crystal & symmetry & theory & result \\
\hline
Zr3Cr2Mn7 & R-3m & r²SCAN & 4d-projected local density of states at the Fermi level per eV per zirconium atom 0.80; 3d-projected local density of states at the Fermi level per eV per chromium atom 0.58; 3d-projected local density of states at the Fermi level per eV per manganese atom 0.53 \\
HfZrBi$_4$ & I422, tetragonal & r2SCAN+rVV10 & 5d-projected local density of states at the Fermi level per eV per hafnium atom 0.26; 4d-projected local density of states at the Fermi level per eV per zirconium atom 0.30; 6s-projected local density of states at the Fermi level per eV per bismuth atom 0.020; 6p-projected local density of states at the Fermi level per eV per bismuth atom 0.17 \\
Hf$_3$RhPd$_2$Al$_3$ & P$\bar{6}$2m, hexagonal & r²SCAN & 5d-projected local density of states at the Fermi level per eV per hafnium atom 0.92; 4d-projected local density of states at the Fermi level per eV per rhodium atom 0.36; 4d-projected local density of states at the Fermi level per eV per palladium atom 0.21; 3p-projected local density of states at the Fermi level per eV per aluminum atom 0.50 \\
MnPd8As2 & Cm & r²SCAN & 3d-projected local density of states at the Fermi level per eV per manganese atom 0.16; 4d-projected local density of states at the Fermi level per eV per palladium atom 0.28; 4s-projected local density of states at the Fermi level per eV per arsenic atom 0.10; 4p-projected local density of states at the Fermi level per eV per arsenic atom 0.38 \\
Bi$_2$AuSe$_2$ & P2$_1$/m, monoclinic & r2SCAN+rVV10 & 6s-projected local density of states at the Fermi level per eV per bismuth atom 0.005; 6p-projected local density of states at the Fermi level per eV per bismuth atom 0.30; 5d-projected local density of states at the Fermi level per eV per gold atom 0.085; 4p-projected local density of states at the Fermi level per eV per selenium atom 0.086 \\
Ba$_5$Si & C2/m, monoclinic & r²SCAN & 5d-projected local density of states at the Fermi level per eV per barium atom 0.49; 3p-projected local density of states at the Fermi level per eV per silicon atom 0.32 \\
Tl2AgU2Se6 & C2/m & r2SCAN+rVV10 & 6s-projected local density of states at the Fermi level per eV per thallium atom 0.005; 6p-projected local density of states at the Fermi level per eV per thallium atom 0.008; 4d-projected local density of states at the Fermi level per eV per silver atom 0.008; 6d-projected local density of states at the Fermi level per eV per uranium atom 0.061; 5f-projected local density of states at the Fermi level per eV per uranium atom 0.65; 4p-projected local density of states at the Fermi level per eV per selenium atom 0.030 \\
Sr9Bi3N2 & P-3m1 & r2SCAN+rVV10 & 4d-projected local density of states at the Fermi level per eV per strontium atom 0.26; 6s-projected local density of states at the Fermi level per eV per bismuth atom 0.025; 6p-projected local density of states at the Fermi level per eV per bismuth atom 0.043; 2p-projected local density of states at the Fermi level per eV per nitrogen atom 0.011 \\
Sn$_4$AsTe$_7$ & P$\bar{3}$m1, trigonal & r2SCAN+rVV10 & 5s-projected local density of states at the Fermi level per eV per tin atom 0.22; 5p-projected local density of states at the Fermi level per eV per tin atom 0.12; 4s-projected local density of states at the Fermi level per eV per arsenic atom 0.055; 4p-projected local density of states at the Fermi level per eV per arsenic atom 0.22; 5s-projected local density of states at the Fermi level per eV per tellurium atom 0.012; 5p-projected local density of states at the Fermi level per eV per tellurium atom 0.40 \\
Fe2Al9 & P21/c & r²SCAN & 3d-projected local density of states at the Fermi level per eV per iron atom 0.66; 3p-projected local density of states at the Fermi level per eV per aluminum atom 0.17 \\
CrRh$_4$Pt & Pmmm, orthorhombic & r²SCAN & 3d-projected local density of states at the Fermi level per eV per chromium atom 0.74; 4d-projected local density of states at the Fermi level per eV per rhodium atom 1.27; 5d-projected local density of states at the Fermi level per eV per platinum atom 0.73 \\
divanadium nitride & Pbcn, orthorhombic & r²SCAN & 3d-projected local density of states at the Fermi level per eV per vanadium atom 0.86; 2p-projected local density of states at the Fermi level per eV per nitrogen atom 0.048 \\
Ti$_2$Ta$_3$W$_2$ & C2/m, monoclinic & r²SCAN & 3d-projected local density of states at the Fermi level per eV per titanium atom 1.38; 5d-projected local density of states at the Fermi level per eV per tantalum atom 0.94; 5d-projected local density of states at the Fermi level per eV per tungsten atom 0.62 \\
FeRh$_6$Zn$_5$ & Immm, orthorhombic & r²SCAN & 3d-projected local density of states at the Fermi level per eV per iron atom 0.29; 4d-projected local density of states at the Fermi level per eV per rhodium atom 0.60; 3d-projected local density of states at the Fermi level per eV per zinc atom 0.018 \\
CuSbS & Pmn2$_1$, orthorhombic & r²SCAN & 3d-projected local density of states at the Fermi level per eV per copper atom 0.18; 5s-projected local density of states at the Fermi level per eV per antimony atom 0.027; 5p-projected local density of states at the Fermi level per eV per antimony atom 0.58; 3p-projected local density of states at the Fermi level per eV per sulfur atom 0.16 \\
ScIn & P4/mmm, tetragonal & r²SCAN & 3d-projected local density of states at the Fermi level per eV per scandium atom 0.82; 5s-projected local density of states at the Fermi level per eV per indium atom 0.020; 5p-projected local density of states at the Fermi level per eV per indium atom 0.17 \\
BaSrBiO4 & I4mm & r²SCAN & 5d-projected local density of states at the Fermi level per eV per barium atom 0.013; 4d-projected local density of states at the Fermi level per eV per strontium atom 0.013; 6s-projected local density of states at the Fermi level per eV per bismuth atom 0.19; 6p-projected local density of states at the Fermi level per eV per bismuth atom 0.041; 2p-projected local density of states at the Fermi level per eV per oxygen atom 0.11 \\
La$_{12}$ZnSi$_5$ & Immm, orthorhombic & r²SCAN & 5d-projected local density of states at the Fermi level per eV per lanthanum atom 1.05; 4f-projected local density of states at the Fermi level per eV per lanthanum atom 0.097; 3d-projected local density of states at the Fermi level per eV per zinc atom 0.022; 3p-projected local density of states at the Fermi level per eV per silicon atom 0.22 \\
Ag$_3$SiTe$_4$ & I$\bar{4}$2m, tetragonal & r2SCAN+rVV10 & 4d-projected local density of states at the Fermi level per eV per silver atom 0.33; 3p-projected local density of states at the Fermi level per eV per silicon atom 0.046; 5s-projected local density of states at the Fermi level per eV per tellurium atom 0.006; 5p-projected local density of states at the Fermi level per eV per tellurium atom 1.15 \\
La$_4$YTe$_7$ & Cm, monoclinic & r2SCAN+rVV10 & 5d-projected local density of states at the Fermi level per eV per lanthanum atom 0.31; 4f-projected local density of states at the Fermi level per eV per lanthanum atom 0.057; 4d-projected local density of states at the Fermi level per eV per yttrium atom 0.30; 5s-projected local density of states at the Fermi level per eV per tellurium atom 0.001; 5p-projected local density of states at the Fermi level per eV per tellurium atom 0.022 \\
HoMn2Ge2 & I4/mmm & r²SCAN & 5d-projected local density of states at the Fermi level per eV per holmium atom 0.64; 3d-projected local density of states at the Fermi level per eV per manganese atom 0.62; 4s-projected local density of states at the Fermi level per eV per germanium atom 0.029; 4p-projected local density of states at the Fermi level per eV per germanium atom 0.18 \\
PdAgAu$_2$Sn$_6$ & P2$_1$/c, monoclinic & r²SCAN & 4d-projected local density of states at the Fermi level per eV per palladium atom 0.19; 4d-projected local density of states at the Fermi level per eV per silver atom 0.064; 5d-projected local density of states at the Fermi level per eV per gold atom 0.087; 5s-projected local density of states at the Fermi level per eV per tin atom 0.076; 5p-projected local density of states at the Fermi level per eV per tin atom 0.44 \\
PbSn3Se4 & Cmmm & r2SCAN+rVV10 & 6s-projected local density of states at the Fermi level per eV per lead atom 0.002; 6p-projected local density of states at the Fermi level per eV per lead atom 0.007; 5s-projected local density of states at the Fermi level per eV per tin atom 0.004; 5p-projected local density of states at the Fermi level per eV per tin atom 0.014; 4p-projected local density of states at the Fermi level per eV per selenium atom 0.006 \\
Y$_2$Ni$_7$Zn$_3$ & P2/m, monoclinic & r²SCAN & 4d-projected local density of states at the Fermi level per eV per yttrium atom 0.51; 3d-projected local density of states at the Fermi level per eV per nickel atom 0.54; 3d-projected local density of states at the Fermi level per eV per zinc atom 0.016 \\